Computed values

At the PBEsol+DMFT level, titanium incorporated on the hafnium sublattice in AlB2-type HfB₂ (1 in 8) shows a largest screened d-shell local moment in the paramagnetic phase of 0.031 μB and a maximum short-time (τ = 0) d-shell moment of 1.543 μB.
At the PBEsol+DMFT level, Heusler Co₂MnGa shows a largest screened d-shell local moment in the paramagnetic phase of 3.297 μB and a maximum short-time (τ = 0) d-shell moment of 3.508 μB.
At the PBEsol+DMFT level, orthorhombic K₂Ag₂TiSe₄ (C222) shows a largest screened d-shell local moment in the paramagnetic phase of 0.020 μB and a maximum short-time (τ = 0) d-shell moment of 1.481 μB.
At the PBEsol+DMFT level, Y substituting for Au in A15 V3Au (Pm-3n) (1 in 8) shows a largest screened d-shell local moment in the paramagnetic phase of 0.501 μB and a maximum short-time (τ = 0) d-shell moment of 2.015 μB.
At the PBEsol+DMFT level, PtCo2Rh3Al6 (Cmmm) shows a largest screened d-shell local moment in the paramagnetic phase of 0.339 μB, a maximum short-time (τ = 0) d-shell moment of 1.354 μB and a mass enhancement factor of 1.429.
At the PBEsol+DMFT level, a monoclinic CoCrP₂(010) slab (P2₁/m) (7.7 Å film) shows a largest screened d-shell local moment in the paramagnetic phase of 1.414 μB, a maximum short-time (τ = 0) d-shell moment of 2.380 μB and a mass enhancement factor of 1.929.
According to PBEsol+DMFT, iridium incorporated on the nickel sublattice in tetragonal FePt₂Ni (P4/mmm) (1 in 8) has a largest screened d-shell local moment in the paramagnetic phase of 2.803 μB and a maximum short-time (τ = 0) d-shell moment of 2.969 μB.
At the PBEsol+DMFT level, a trigonal Co₂In₃(101̄0) slab (P3̄m1) (11.3 Å film) shows a largest screened d-shell local moment in the paramagnetic phase of 0.916 μB, a maximum short-time (τ = 0) d-shell moment of 1.565 μB and a mass enhancement factor of 2.018.
At the PBEsol+DMFT level, tetragonal Hf₂Co₆B (P4/mmm) shows a largest screened d-shell local moment in the paramagnetic phase of 0.311 μB and a maximum short-time (τ = 0) d-shell moment of 1.446 μB.
According to PBEsol+DMFT, a monoclinic V₂Se₃(010) slab (Cm) (10.3 Å film) has a largest screened d-shell local moment in the paramagnetic phase of 1.365 μB, a maximum short-time (τ = 0) d-shell moment of 2.222 μB and a mass enhancement factor of 2.203.
According to PBEsol+DMFT, hexagonal Co₃N (P6₃22) has a largest screened d-shell local moment in the paramagnetic phase of 0.502 μB and a maximum short-time (τ = 0) d-shell moment of 1.555 μB.
According to PBEsol+DMFT, a tetragonal BaMnCoP₂(100) slab (I4̄m2) (3.8 Å film) has a largest screened d-shell local moment in the paramagnetic phase of 3.581 μB and a maximum short-time (τ = 0) d-shell moment of 3.723 μB.
According to PBEsol+DMFT, cobalt incorporated on the tin sublattice in NiAs-type IrSn (16.7% Co) has a largest screened d-shell local moment in the paramagnetic phase of 1.817 μB and a maximum short-time (τ = 0) d-shell moment of 2.034 μB.
At the PBEsol+DMFT level, a 2D slab of tetragonal V₃Te₂ (I4/mmm) (1 layer) shows a largest screened d-shell local moment in the paramagnetic phase of 0.222 μB, a maximum short-time (τ = 0) d-shell moment of 1.938 μB and a mass enhancement factor of 1.302.
According to PBEsol+DMFT, a monoclinic WTiSiGe₃(100) slab (C2) (8.4 Å film) has a largest screened d-shell local moment in the paramagnetic phase of 0.124 μB, a maximum short-time (τ = 0) d-shell moment of 1.632 μB and a mass enhancement factor of 1.063.
According to PBEsol+DMFT, Fe2Se2S (C2) has a largest screened d-shell local moment in the paramagnetic phase of 0.355 μB, a maximum short-time (τ = 0) d-shell moment of 1.675 μB and a mass enhancement factor of 1.433.